Computed values

PBEsol run on CuAu-ordered GaAlN2, -3% uniaxial strain along [001] finished: ΔE vs. the undeformed cell = 4.912 meV atom⁻¹, stress along the uniaxial loading direction (positive for tension) = -4.529 GPa
PET-MAD-S 1.6+D3(BJ) (machine-learned potential) run on Sn2PtSSe5, 2D slab, +1.5% biaxial strain in its plane finished: ΔE vs. the undeformed cell = 5.245 meV atom⁻¹, average in-plane stress (tensile positive) = 1.340 N/m
PBE run on galena (PbS), -0.75% uniaxial strain along [001] finished: ΔE vs. the undeformed cell = 0.627 meV atom⁻¹, stress along the uniaxial loading direction (positive for tension) = -0.983 GPa
PBE run on Sc2AlN3 [P-3m1, trigonal], +0.8% uniaxial strain along [0001] finished: ΔE vs. the undeformed cell = 0.792 meV atom⁻¹, stress along the uniaxial loading direction (positive for tension) = 3.507 GPa
PBE run on Zn4WO7 [F-43m, cubic], +1% biaxial strain in the (111) plane (remark: doubtful: it includes the strain energy of another functional's geometry) finished: ΔE vs. the undeformed cell = -9.318 meV atom⁻¹
PET-OMat-S+D3(BJ) (machine-learned potential) run on RbBe2BO3F2 [R32], -3.6% biaxial strain in the (0001) plane, other dimensions held finished: ΔE vs. the undeformed cell = 30.69 meV atom⁻¹, average in-plane normal stress (+ tensile, − compressive) = -11.71 GPa
MACE-MPA-0 (machine-learned potential) run on BaSrZr2O6 [Pmm2, orthorhombic], -1.5% uniaxial strain along [010] finished: ΔE vs. the undeformed cell = 2.674 meV atom⁻¹, stress along the uniaxial loading direction (positive for tension) = -3.763 GPa
WC run on Al2PAs [R3m, rhombohedral], +2.4% biaxial strain in the (0001) plane finished: ΔE vs. the undeformed cell = 12.86 meV atom⁻¹, average in-plane normal stress (+ tensile, − compressive) = 3.839 GPa
PET-MAD-S 1.6+D3(BJ) (machine-learned potential) run on MgZn4SeTe4 [Imm2, orthorhombic], +1.2% uniaxial strain along [001] finished: ΔE vs. the undeformed cell = 0.534 meV atom⁻¹, stress along the uniaxial loading direction (positive for tension) = 0.507 GPa
r²SCAN+rVV10 run on W2SSe3 [P3m1], +1.5% uniaxial strain along [1-100], other dimensions held finished: ΔE vs. the undeformed cell = 2.860 meV atom⁻¹, stress along the uniaxial loading direction (positive for tension) = 3.087 GPa
rigid-ion Morse (force field) run on monoclinic ZrO2 [P2_1/c, monoclinic], +2% uniaxial strain along [010], other dimensions held finished: ΔE vs. the undeformed cell = 7.426 meV atom⁻¹, stress along the uniaxial loading direction (positive for tension) = 9.884 GPa
PET-OMAD-S+D3(BJ) (machine-learned potential) run on GeSi2N4 [P2_1/m, monoclinic], +1.6% biaxial strain in the (001) plane, other dimensions held finished: ΔE vs. the undeformed cell = 8.759 meV atom⁻¹, average in-plane normal stress (+ tensile, − compressive) = 7.759 GPa
GFN1-xTB (tight binding) run on zinc-blende SnGe, -0.5% biaxial strain in the (110) plane finished: ΔE vs. the undeformed cell = 0.386 meV atom⁻¹, average in-plane normal stress (+ tensile, − compressive) = -0.465 GPa
PET-OMat-S (machine-learned potential) run on MoTa2VO8 [Cm, monoclinic], +1% biaxial strain in the (001) plane, other dimensions held finished: ΔE vs. the undeformed cell = 3.096 meV atom⁻¹, average in-plane normal stress (+ tensile, − compressive) = 3.482 GPa
MACE-MPA-0 (machine-learned potential) run on Ga2AlN3 [Cm, monoclinic], +1.5% biaxial strain in the (001) plane, other dimensions held finished: ΔE vs. the undeformed cell = 6.029 meV atom⁻¹, average in-plane normal stress (+ tensile, − compressive) = 5.541 GPa
PBE run on Sn4Se5S3 [Cm, monoclinic], -0.5% uniaxial strain along [100] finished: ΔE vs. the undeformed cell = 0.120 meV atom⁻¹, stress along the uniaxial loading direction (positive for tension) = -0.285 GPa
PBEsol run on Cu2CdSnO4 [C2/m, monoclinic], -2.4% biaxial strain in the (100) plane finished: ΔE vs. the undeformed cell = 9.413 meV atom⁻¹, average in-plane normal stress (+ tensile, − compressive) = -4.432 GPa
PET-MAD-S 1.6 (machine-learned potential) run on SrHfBi2Sb2 [Aem2, orthorhombic], +1.5% biaxial strain in the (100) plane finished: ΔE vs. the undeformed cell = 4.258 meV atom⁻¹, average in-plane normal stress (+ tensile, − compressive) = 1.474 GPa
PET-OMAD-S (machine-learned potential) run on BiSbTe3, 2D slab, +3% biaxial strain in its plane finished: ΔE vs. the undeformed cell = 10.22 meV atom⁻¹, average in-plane stress (tensile positive) = 1.629 N/m
PBE+D3(BJ) run on α-BeSO4, -3% uniaxial strain along [110] finished: ΔE vs. the undeformed cell = 2.124 meV atom⁻¹, stress along the uniaxial loading direction (positive for tension) = -1.667 GPa
PET-OMAD-S (machine-learned potential) run on SnGeTe2 [Cm, monoclinic], -1.5% biaxial strain in the (100) plane finished: ΔE vs. the undeformed cell = 2.330 meV atom⁻¹, average in-plane normal stress (+ tensile, − compressive) = -0.832 GPa
rigid-ion Morse (force field) run on Mg2Zn3O5 [Cm, monoclinic], +4.5% shear strain between [010] and [001] finished: ΔE vs. the undeformed cell = 2.233 meV atom⁻¹, σ_shear = 1.346 GPa
PET-MAD-S 1.6 (machine-learned potential) run on Ag3As [Pmm2, orthorhombic], -1% biaxial strain in the (001) plane finished: ΔE vs. the undeformed cell = 1.151 meV atom⁻¹, average in-plane normal stress (+ tensile, − compressive) = -1.065 GPa
PET-OMat-S (machine-learned potential) run on Si3Ge3N8 [Pm, monoclinic], +2.4% biaxial strain in the (001) plane finished: ΔE vs. the undeformed cell = 15.12 meV atom⁻¹, average in-plane normal stress (+ tensile, − compressive) = 8.527 GPa
PET-MAD-S 1.6 (machine-learned potential) run on TiTaNb2N4 [P3m1, trigonal], +3% biaxial strain in the (0001) plane, other dimensions held finished: ΔE vs. the undeformed cell = 35.82 meV atom⁻¹, average in-plane normal stress (+ tensile, − compressive) = 17.68 GPa
MACE-MPA-0 (machine-learned potential) run on Fe2RhCo [Cmmm], +1.5% biaxial strain in the (100) plane finished: ΔE vs. the undeformed cell = 3.888 meV atom⁻¹, average in-plane normal stress (+ tensile, − compressive) = 3.364 GPa
PET-OMat-S (machine-learned potential) run on hexagonal-diamond Ge, +1.6% uniaxial strain along [11-20] finished: ΔE vs. the undeformed cell = 1.741 meV atom⁻¹, stress along the uniaxial loading direction (positive for tension) = 1.488 GPa
SevenNet-0 (machine-learned potential) run on RhBi2 [P21/c], +3% biaxial strain in the (001) plane, other dimensions held finished: ΔE vs. the undeformed cell = 26.36 meV atom⁻¹, average in-plane normal stress (+ tensile, − compressive) = 5.128 GPa
PBE run on thortveitite-type Cd2As2O7 [C2/m], +1.5% biaxial strain in the (001) plane, other dimensions held finished: ΔE vs. the undeformed cell = 3.367 meV atom⁻¹, average in-plane normal stress (+ tensile, − compressive) = 2.730 GPa
LDA run on Al2NP [R3m, rhombohedral], +2% biaxial strain in the (0001) plane finished: ΔE vs. the undeformed cell = 6.743 meV atom⁻¹, average in-plane normal stress (+ tensile, − compressive) = 4.112 GPa
PBEsol run on tetragonal NaNbO3 [P4/mbm], +1% biaxial strain in the (100) plane, other dimensions held finished: ΔE vs. the undeformed cell = 2.565 meV atom⁻¹, average in-plane normal stress (+ tensile, − compressive) = 3.810 GPa
MACE-MPA-0 (machine-learned potential) run on Zn2SiGeN4 [Pc, monoclinic], +2% biaxial strain in the (001) plane, other dimensions held finished: ΔE vs. the undeformed cell = 11.48 meV atom⁻¹, average in-plane normal stress (+ tensile, − compressive) = 7.877 GPa